Q: What does r²SCAN+rVV10 give for polar orthorhombic (Pca21) HfO2 with Gd on 6.25% of the cation sites and compensating vacancies on 1.56% of the O sites ((111) film at -3% biaxial strain, one quasi-random Hf30Gd2O63 cell)?
A: The mean Born dynamical charge of Gd is 4.05 e, the mean Born dynamical charge of Hf is 5.18 e and the mean Born dynamical charge of O is -2.59 e.

Task: estimate the r²SCAN+rVV10 result for polar Pca2₁ Hf0.5Zr0.5O2 containing Gd on 6.25% of cation sites together with compensating O-site vacancies on 1.56% of O sites ((001) film at -3% biaxial strain, one quasi-random Hf15Zr15Gd2O63 cell).
Answer: mean Born dynamical charge of Gd 4.09 e, mean Born dynamical charge of Hf 5.23 e, mean Born dynamical charge of Zr 5.31 e and mean Born dynamical charge of O -2.64 e